Simulation summary

crystal	symmetry	case	functional	result
barium zinc phosphide Ba₃Zn₂P₄	C2/m	(010) surface, film thickness 8.6 Å	r2SCAN	mean distance to the closest neighbouring atom 2.562 Å; slab thickness between the outermost nuclei 6.595 Å; shortest interatomic contact 2.174 Å
potassium copper niobium sulfide K₂CuNbS₄	Fddd	(100) surface, film thickness 4.1 Å	r2SCAN	mean distance to the closest neighbouring atom 2.465 Å; slab thickness between the outermost nuclei 3.849 Å; shortest interatomic contact 2.105 Å
Hf₂ZrSe₄Te₂	Cm	2D form, 1L	HSE06+D3	mean distance to the closest neighbouring atom 2.707 Å; distance between the outermost atomic planes 3.376 Å; length of lattice vector a 3.841 Å; unit-cell edge length b 19.85 Å
α-magnesium sesquicarbide	-	(001) surface, film thickness 5.6 Å	HSE06	mean distance to the closest neighbouring atom 1.643 Å; slab thickness between the outermost nuclei 3.760 Å; shortest interatomic contact 1.315 Å
intermetallic LaYPdCu	F-43m	(110) surface, film thickness 5.0 Å	r2SCAN	mean distance to the closest neighbouring atom 2.790 Å; slab thickness between the outermost nuclei 3.007 Å; shortest interatomic contact 2.772 Å
intermetallic Ta₅RhPt₄	P4/mmm	(101) surface, film thickness 5.5 Å	r2SCAN	mean distance to the closest neighbouring atom 2.664 Å; slab thickness between the outermost nuclei 4.697 Å; shortest interatomic contact 2.522 Å
hafnia	C2/m	(100) surface, film thickness 5.2 Å	r2SCAN	mean distance to the closest neighbouring atom 1.970 Å; slab thickness between the outermost nuclei 4.358 Å; shortest interatomic contact 1.931 Å
V2W5	-	(001) film, about 14 Å thick ({310} on the underlying cubic axes), with Ta for the outermost W	PBEsol	mean distance to the closest neighbouring atom 2.642 Å; distance between the outermost atomic planes 12.62 Å; distance from a substituted site to the nearest host atom in the film 2.594 Å
Ir2Sn3	C2/c	(110) surface, 10.3 Å film	r2SCAN	mean distance to the closest neighbouring atom 2.581 Å; slab thickness between the outermost nuclei 8.821 Å; shortest interatomic contact 2.559 Å
copper rhodium selenide Cu₂RhSe₄	P2/m	(001) surface, film thickness 11.4 Å	r2SCAN	mean distance to the closest neighbouring atom 2.344 Å; slab thickness between the outermost nuclei 9.071 Å; shortest interatomic contact 2.268 Å
intermetallic CsLiTlBi	R3m	(11-20) surface, film thickness 4.9 Å	HSE06	mean distance to the closest neighbouring atom 3.101 Å; slab thickness between the outermost nuclei 3.283 Å; shortest interatomic contact 2.679 Å
Sc2NiAl	P4/mmm	(110) surface, 9.1 Å film	r2SCAN	mean distance to the closest neighbouring atom 2.665 Å; slab thickness between the outermost nuclei 6.971 Å; shortest interatomic contact 2.515 Å
Zr2SSe2Te	Cm	sheet, 2 layers	r2SCAN+D3(BJ)	mean distance to the closest neighbouring atom 2.658 Å; distance between the outermost atomic planes 9.862 Å; mean interlayer d-spacing 6.407 Å
intermetallic Hf₃PtCu₂Zn₃	P-62m	(10-10) surface, film thickness 17.7 Å	r2SCAN	mean distance to the closest neighbouring atom 2.577 Å; slab thickness between the outermost nuclei 16.31 Å; shortest interatomic contact 2.470 Å
intermetallic SrLa₂	-	(110) thin film, roughly 8 Å in thickness, outermost Sr sites occupied by Ca	PBEsol	mean distance to the closest neighbouring atom 3.500 Å; distance between the outermost atomic planes 5.480 Å; distance from a substituted site to the nearest host atom in the film 3.806 Å
cesium tin(IV) chloride	P-3m1	(10-10) surface, film thickness 6.2 Å	HSE06	mean distance to the closest neighbouring atom 2.690 Å; slab thickness between the outermost nuclei 3.683 Å; shortest interatomic contact 2.424 Å